Simulation summary

Task: estimate the r2SCAN+rVV10 result for a shorted capacitor of tetragonal (P4mm) BaTiO3 (001) between Fe(001) electrodes (16 cation planes thick, ending in TiO2 below and BaO above, bcc Fe strained to fit the film, abrupt single-domain model, polarized away from the top interface, planes counted from the interface that the polarization points away from) (remark: not checked against measurements).
Answer: g(EF) for cation layer 7 0.0012 per eV per cation, g(EF) for cation layer 8 0.097 per eV per cation, g(EF) for cation layer 9 0.0013 per eV per cation, g(EF) for cation layer 10 0.099 per eV per cation, g(EF) for cation layer 11 0.0013 per eV per cation and g(EF) for cation layer 12 0.10 per eV per cation

Task: estimate the r2SCAN+rVV10 result for a short-circuited Ru(0001)/wurtzite AlN(0001)/Ru(0001) capacitor (8 cation planes thick, hcp Ru strained to fit the film, abrupt single-domain model, with 1 N added for each outermost cation at its top interface, polarized away from the top interface, planes counted from the interface that the polarization points away from) (remark: not checked against measurements).
Answer: g(EF) for cation layer 7 0.0048 per eV per cation and g(EF) for cation layer 8 0.015 per eV per cation

Task: estimate the r2SCAN+rVV10 result for a T-phase (P4mm) BaTiO3 (001) layer between two grounded Pt (001) contacts (25 cation planes thick, ending in BaO, fcc Pt strained to fit the film, abrupt single-domain model, planes counted from the interface that the polarization points away from) (remark: not checked against measurements).
Answer: g(EF) for cation layer 7 8.3e-07 per eV per cation, g(EF) for cation layer 8 8.9e-06 per eV per cation, g(EF) for cation layer 9 5.7e-08 per eV per cation, g(EF) for cation layer 10 6.2e-07 per eV per cation, g(EF) for cation layer 11 4e-09 per eV per cation and g(EF) for cation layer 12 4.8e-08 per eV per cation

Q: What does r2SCAN+rVV10 give for a shorted capacitor of polar (Pca21) Hf0.5Zr0.5O2 (001) between Ti-ended TiN(111) electrodes (8 cation planes thick, ordered alloy, rock-salt TiN strained to fit the film, abrupt single-domain model, polarization counted from cubic fluorite, polarized from bottom to top, with one added H atom between cation planes 6 and 7 from the bottom, one per 79 Å², neutral cell, planes counted from the interface that the polarization points away from) (remark: not checked against measurements; the film became distorted at an interface)?
A: The g(EF) for cation layer 7 is 0.11 per eV per cation and the g(EF) for cation layer 8 is 0.40 per eV per cation.

Task: estimate the r2SCAN+rVV10 result for a short-circuited bottom SrRuO3(001) (SrO-terminated) / tetragonal P4mm PbTiO3(001) / top SrMoO3(001) (SrO-terminated) capacitor (17 cation planes thick, ending in TiO2, cubic perovskite SrRuO3 and cubic perovskite SrMoO3 strained to fit the film, abrupt single-domain model, polarized away from the top interface, planes counted from the interface that the polarization points away from) (remark: not checked against measurements).
Answer: g(EF) for cation layer 7 2.6e-06 per eV per cation, g(EF) for cation layer 8 2.2e-05 per eV per cation, g(EF) for cation layer 9 0.00013 per eV per cation, g(EF) for cation layer 10 0.00021 per eV per cation, g(EF) for cation layer 11 0.012 per eV per cation and g(EF) for cation layer 12 0.0015 per eV per cation

Q: What does r2SCAN+rVV10 give for a ferroelectric Pca2_1 Hf0.5Zr0.5O2(001) film sandwiched between W(110) electrodes under short-circuit conditions (8 cation planes thick, ordered alloy, bcc W strained to fit the film, abrupt single-domain model, polarization counted from cubic fluorite, with Hf in place of all the outermost cations at its top interface, polarized toward the top interface, planes counted from the interface that the polarization points away from) (remark: not checked against measurements)?
A: The g(EF) for cation layer 7 is 0.0090 per eV per cation and the g(EF) for cation layer 8 is 0.26 per eV per cation.